First-principles data

With r²SCAN+rVV10, we obtain for CuIn3Sb2Te2 in C2 a magnetic moment of 0.00 μB per atom.

Calculations on W2Si in I4/mcm (slab: large) with r2SCAN (remark: +1.46 eV on another face) yield an adsorption energy of H less that of Cl by r2SCAN of 1.22 eV.

Calculations on SrTiO3 in R3m with r²SCAN for the defects, against the other code's G0W0 band edges yield a p-type doping limit above G0W0's valence-band top of 1.22 eV.

With r2SCAN, we obtain for the (103) surface of Ta4WGeB2 in I4/mcm a surface energy of 3.19 J/m².

Calculations on Ag2MnSnTe4 in I-42m with r2SCAN yield a shear modulus of 13 GPa and a Young's modulus of 35 GPa.

Calculations on Ta2TeSe2 in P21/m with r²SCAN+rVV10 yield an elongation of the equilibrium shape of 1.02, a flatness of the equilibrium shape of 2.06, a share of the equilibrium shape on its main form of face of 49 %, a mean surface energy of the equilibrium shape of 0.596 J/m², a formation energy of a 5 nm particle of -0.609 eV per atom and a sphericity of the equilibrium shape of 0.80.

With r²SCAN+U+rVV10, we obtain for the copper vanadium tungsten oxide Cu8V7WO32 in P1 a shear modulus of 43 GPa and a Young's modulus of 113 GPa.

With HSE06, we obtain for InNbTeO5(TeO3) in Pca21 a calculated band gap of 3.97 eV.

Calculations on ZrZn2Sn intermetallic in P4/mmm with r2SCAN yield a density of 7.80 g/cm³, an energy above competing phases of -5 meV/atom, a cohesive energy of 3.32 eV/atom and a states at Fermi level of 0.26 per eV per atom.

With r2SCAN, we obtain for Fe3Ir2 intermetallic in C2/m a magnetic moment of 0.00 μB per atom.

Calculations on a (11-21) slab of nickel gallium germanide Ni3GaGe2 in P6/mmm (without spin polarization) with r2SCAN yield a surface energy of 1.52 J/m².

Calculations on Pu2Pd2In intermetallic in P4/mbm with r2SCAN yield a bulk modulus of 84 GPa.

Calculations on Ba3Ca4Au4 intermetallic in Immm with r²SCAN+rVV10 yield an elongation of the equilibrium shape of 1.06, a flatness of the equilibrium shape of 1.073, a share of the equilibrium shape on its main form of face of 26 %, a mean surface energy of the equilibrium shape of 0.60 J/m², a formation energy of a 5 nm particle of -0.439 eV per atom and a sphericity of the equilibrium shape of 0.96.

Calculations on Cu2ZnGeTe2S2 in C2 with HSE06+D3 yield a formation energy of -0.37 eV per atom.

With RPBE, we obtain for a (0001)-oriented As2Te2Se surface in R-3m an adsorption energy of H by RPBE of 1.00 eV.

With r2SCAN, we obtain for a (11-23) slab of hafnium nitride Hf3N in R-3c a work function of 3.95 eV.

With G0W0 from r²SCAN, we obtain for orthorhombic BiSbSe3 (start: r²SCAN) a least direct gap by G0W0 from r2SCAN of 1.44 eV and an excess of the least direct gap over the band gap by G0W0 from r2SCAN of 0.07 eV.

Calculations on the bismuth indium oxide Bi3InO6 in P-1 (without spin polarization) with r²SCANh yield a calculated band gap of 3.26 eV.

With r2SCAN, we obtain for CaCu3Al2 in P6/mmm a density of 4.91 g/cm³, an energy above competing phases of 24 meV/atom, a cohesive energy of 3.78 eV/atom and a states at Fermi level of 0.35 per eV per atom.

Calculations on kesterite Cu2MgSnSe4 with the study of doping limits (r²SCAN, against HSE06's band edges) yield a n-type doping limit below the conduction-band bottom of 0.25 eV and a p-type doping limit above the valence-band top of 0.25 eV.

Calculations on a neutral boron vacancy (VB) in Ti4BN2 in Cmcm (B-rich) with r2SCAN yield a formation energy of 2.02 eV.

With r2SCAN, we obtain for a (31-4) slab of neodymium magnesium germanide Nd4Mg7Ge6 in C2/m (remark: on (31−4), next to Ge, Mg and Nd) a barrier to splitting adsorbed H2 in r2SCAN of 0.37 eV, a barrier to splitting gaseous H2 in r2SCAN of 0.134 eV, an energy of H2's fragments side by side in r2SCAN of -0.15 eV and a transition-state energy for splitting H2 in r2SCAN of 0.13 eV.

With r2SCAN, we obtain for a (001)-oriented HfSe2I2 surface in C2/m a surface energy of 0.02 J/m².

Calculations on the sodium copper telluride NaCuTe in P4/nmm with HSE06 yield a calculated least direct gap of 1.68 eV and a calculated band gap with spin-orbit coupling of 1.46 eV.